compound	symmetry	functional	result
Tm$_2$TiO$_5$	Cmcm	r²SCAN	D$_{calc}$ 6.93 g/cm3; decomposition energy (negative if stable) 80 meV per atom
Y$_7$ScMo$_8$F$_{48}$	R$\bar{3}$	r²SCAN+U	D$_{calc}$ 3.53 g/cm3; decomposition energy (negative if stable) 48 meV per atom
RbCuZrSe3	Cmcm	r²SCAN+rVV10	D$_{calc}$ 5.28 g/cm3; decomposition energy (negative if stable) -67 meV per atom; cohesive energy per atom 4.49 eV per atom
Ca$_3$Pd$_2$O$_7$	Cmc2$_1$	r²SCAN	D$_{calc}$ 5.07 g/cm3; decomposition energy (negative if stable) 31 meV per atom; cohesive energy per atom 4.78 eV per atom